Computed values

Crystal  Symmetry  System  Method  Surface energy [J m-2]
monoclinic GeSi3Ti2 (001) surface  P2/c, No. 13  film thickness 6.4 Å  DFT (PBEsol)  2.0
orthorhombic MoW (010) surface  Cmmm, No. 65  film thickness 9.0 Å  DFT (r2SCAN)  3.3
MnP  Pnma  (100) surface, 5.1 Å film  CHGNet 0.3.0 (machine-learned potential)  1.4
tetragonal BiNaY (100) surface  I4/mmm, No. 139  film thickness 4.8 Å  DFT (PBEsol)  0.6